DFT-r2SCAN gives cubic Co<sub>2</sub>VGe (No. 225) a largest atomic moment of 1.20 μB, a magnetisation of 0.75 T, a size of the spin polarisation at Fermi level of 100 % and a lead of parallel spins over the best other order of 94 meV per magnetic atom.

r2SCAN+U gives K2Mn3F8 (Cmmm) a theoretical least direct gap of 3.86 eV.

DFT-r2SCAN predicts that hexagonal CsC<sub>8</sub> (No. 191) has a net moment of 0.00 μB/atom.

DD-RSH-CAM with spin-orbit coupling gives orthorhombic GaAl<sub>4</sub>Sb<sub>5</sub> (No. 44) a theoretical band gap of 1.43 eV. In experiments on Al0.8Ga0.2Sb (alloy, F-43m), the band gap is 1.49 eV (300 K, cast ingot, p-type 8.6e17 to 2.8e18 cm-3, optical).

r2SCAN+rVV10 predicts that CaNi3Ga2 (P6/mmm) has an energy of formation of -0.45 eV/atom.

DFT-HSE06 gives monoclinic Sr(C<sub>3</sub>HO<sub>4</sub>N<sub>4</sub>)<sub>2</sub>·4H<sub>2</sub>O (No. 15) a theoretical band gap of 2.98 eV.

DFT-r2SCAN predicts that Nd2Ir2O7 (Fd-3m) has a density of 9.30 g/cm³, an energy above competing phases of -1 meV/atom and a states at Fermi level of 0.28 per eV per atom.

r2SCAN+U predicts that the rhombohedral Sr<sub>2</sub>PbV<sub>2</sub>O<sub>8</sub>(11-20) surface (No. 160) has an ionization energy of 6.57 eV.